Calculated properties

HSE predicts that Sc on the Hf site adjacent to Y on the Hf site (Sc$_\text{Hf}$–Y$_\text{Hf}$) in ordered Hf$_{0.5}$Zr$_{0.5}$O$_{2}$ in Pc, no. 7 (ordered alloy structure) has a (0/2-) defect level above the top of the valence band of 1.01 eV and a (0/2-) defect level below the bottom of the conduction band of 4.57 eV.
r²SCAN gives a (011)-oriented MgRuO$_{4}$ surface in Pnc2, no. 30 (O termination above Mg) a work function of 6.1 eV.
r2SCAN with HSE06 band edges gives H at an interstitial site (H$_\text{i}$) in Ba$_{2}$NdSbO$_{6}$ in R$\bar{3}$, no. 148 (growth conditions giving the lowest defect formation energy) a formation energy at the VBM for charge state +1 of -1.56 eV, a formation energy at the VBM for charge state 0 of 3.29 eV and a formation energy at the VBM for charge state -1 of 6.32 eV.
r2SCAN+rVV10 with HSE06 band edges predicts that antisite tellurium on the mercury sublattice (TeHg) in HgBeTe2 in I-42d, tetragonal has an emission linewidth at 300 K for hole capture by the -1 charge state of 0.41 eV.
r2SCAN+rVV10 with HSE06 band edges predicts that C on the Sb site (C$_\text{Sb}$) in Ba$_{4}$TiSb$_{4}$ in P4$_{2}$/nmc, no. 137 (growth conditions giving the lowest defect formation energy) has a formation energy at the VBM for charge state +1 of 5.63 eV, a formation energy at the VBM for charge state 0 of 5.83 eV and a formation energy at the VBM for charge state -1 of 6.08 eV.
r2SCAN+rVV10 with HSE06 band edges gives a S-on-Hg antisite (S$_\text{Hg}$) in ordered Mg$_{0.25}$Hg$_{0.75}$S in P$\bar{4}$3m, no. 215 a (0/1-) defect level above the top of the valence band of 1.25 eV, a (0/1-) defect level below the bottom of the conduction band of 0.12 eV, a (1-/2-) defect level above the top of the valence band of 1.31 eV and a (1-/2-) defect level below the bottom of the conduction band of 0.06 eV.
r2SCAN+rVV10 predicts that a (101)-oriented SrPd$_{2}$Bi$_{2}$ surface in P4/nmm, no. 129 (Sr termination above PdBi) has a γ$_{surf}$ of 0.9 J/m².
r2SCAN with HSE06 band edges gives Cu at an interstitial site (Cu$_\text{i}$) in magnesium cyanamide (MgCN$_{2}$) in R$\bar{3}$m, no. 166 a zero-phonon transition energy for hole capture by the q = -1 defect of 3.45 eV, a lattice relaxation energy for hole capture by the -1 charge state of 1.09 eV, an avg. phonon energy (h⁺ capture at q = -1) of 105 meV, a lower limit on the Huang–Rhys factor for hole capture by a center of charge -1 of 10.4, a crossing-point barrier for nonradiative multiphonon hole capture by the center in charge state -1 of 1.27 eV and a luminescence peak if a centre of charge -1 captures a hole radiatively of 2.35 eV.
r2SCAN+rVV10 predicts that a (001)-oriented La$_{4}$B$_{4}$Br$_{5}$ surface in C2/m, no. 12 (a half-occupied layer of Br termination above Br and La) has a γ$_{surf}$ of 0.3 J/m².
r²SCAN predicts that a (10$\bar{1}$1)-oriented CaCu5-type NdPt$_{5}$ surface (a half-occupied layer of Pt termination above Pt and Pt and, on the other side, a half-occupied layer of Pt termination above NdPt$_{2}$) has an average surface formation energy of 1.84 J/m² and an average isotropic surface stress (positive = tensile) of 1.9 N/m.
r2SCAN with HSE06 band edges gives C on the N site (C$_\text{N}$) in ordered Ga$_{0.25}$Al$_{0.75}$N in P$\bar{4}$3m, no. 215 (growth conditions giving the lowest defect formation energy) a ΔH$_{f}$ (E$_{F}$ = E$_{VBM}$ + E$_{g}$/2) of 2.99 eV.
r²SCAN predicts that a chemically disordered alloy of Ba$_{4}$NbTaO$_{9}$ in P6$_{3}$/m, no. 176 has a formation energy from the elements of -3.2 eV per atom.